Calculated properties

Task: estimate the PBEsol ΔSCF on r2SCAN+rVV10 geometries result for an O atom (in C4H10AlO3; bonded to H and O; donating an H bond to O) of the adsorbed product of the step O-AlEt2* + O3 → O-AlEt(CH2CH2-OOOH)* (earlier: AlEt3 monomer binds at O-H and loses Et as C2H6) on α-cristobalite SiO2(101) with 4.9 single silanols per nm² (coverage 0.61 per nm²) (remark: not checked against measurements; the product may have lower forms; less sure, as electrons probably drifted into a level that the hole pulls down).
Answer: O 1s BE shift (reference: O attached to O in O3 vapor) -2.91 eV